According to DFT (PBE), AlInN8Sc2Y4 (#6) has an energy of formation of -1.35 eV/atom.
At the DFT (PBEsol) level, HfO6Sr2Zr (#160) shows an energy of formation of -3.40 eV/atom.
According to PBE+D3(BJ), AlGaO3 (#161) (remark: doubtful: it includes the strain energy of another functional's geometry) has an energy of formation of -2.45 eV/atom.
At the RPBE level, AlGaIn2O6 (#146) shows an energy of formation of -1.84 eV/atom.
According to MACE-MPA-0 (machine-learned potential), PtPdCo2Si2Ge2 (Pm) has an energy of formation of -0.45 eV/atom.
According to r2SCAN meta-GGA, AlBNP (P3m1) has an energy of formation of -0.87 eV/atom.
According to DFT (PBE), GeO8Si2Sn (#71) (remark: doubtful: it includes the strain energy of another functional's geometry) has an energy of formation of -1.97 eV/atom.
At the DFT (PBE) level, AlN3Sc2 (#12) (remark: doubtful: it includes the strain energy of another functional's geometry) shows an energy of formation of -1.56 eV/atom.
According to MACE-MPA-0+D3(BJ) (machine-learned potential), YGa2AlN4 (Cmm2) has an energy of formation of -0.97 eV/atom.
According to LAK, InAlSbAs (Pmn21) (remark: doubtful: it includes the strain energy of another functional's geometry) has an energy of formation of -0.35 eV/atom.
At the DFT (PBEsol) level, HfZrS4 (I-4m2) (remark: doubtful: it includes the strain energy of another functional's geometry) shows an energy of formation of -1.49 eV/atom.
According to DFT (PBE), Zr2O2STe (P21) (remark: doubtful: it includes the strain energy of another functional's geometry) has an energy of formation of -2.19 eV/atom.
At the r2SCAN+D3(BJ) level, a sheet of HfTiS4 (P2/m) (1 layer) shows an energy of formation of -1.64 eV/atom.
According to DFT-LDA, ZrO2 (Pca21) (remark: doubtful: it includes the strain energy of another functional's geometry) has an energy of formation of -3.88 eV/atom. In the lab, ZrO2 (phase not stated) shows a formation enthalpy of -1097 kJ/mol (298 K).
According to DFT (PBEsol), HfSSe (#156) (remark: doubtful: it includes the strain energy of another functional's geometry) has an energy of formation of -1.46 eV/atom.
According to MACE-MPA-0 (machine-learned potential), CdO4Sc2 (#160) has an energy of formation of -2.89 eV/atom.
According to DFT (PBEsol), AlSbZr2 (#31) has an energy of formation of -0.61 eV/atom.
According to AM05, Cl3Cs2F3Si (#42) (remark: doubtful: it includes the strain energy of another functional's geometry) has an energy of formation of -2.34 eV/atom.
According to MACE-MPA-0 (machine-learned potential), CHfSiZr (#26) has an energy of formation of -0.39 eV/atom.
At the PET-OMat-S (machine-learned potential) level, Al5CoNi2PtRu (#38) shows an energy of formation of -0.72 eV/atom.
According to PBE+D3(BJ), Sn3SiGe4 (P-43m) (remark: doubtful: it includes the strain energy of another functional's geometry) has an energy of formation of 0.06 eV/atom.
According to rSCAN, GeO6Ti2 (#21) (remark: doubtful: it includes the strain energy of another functional's geometry) has an energy of formation of -2.69 eV/atom.
At the DFT (PBEsol) level, AgCo (#129) shows an energy of formation of 0.23 eV/atom.
According to PET-OMAD-S (machine-learned potential), InGa2P3 (I-4m2) has an energy of formation of -0.32 eV/atom.